Calculated properties

tetragonal Rh₁₄CuAl (P4/mmm) was studied in DFT-r2SCAN, where its magnetic moment equals 0.00 μB per atom.
Within DFT-r2SCAN, tetragonal WPd₆Au (P4/mmm) is found to have a states at the Fermi level per eV per atom of its element (W 5d) of 0.88, a states at the Fermi level per eV per atom of its element (Pd 4d) of 0.20 and a states at the Fermi level per eV per atom of its element (Au 5d) of 0.20.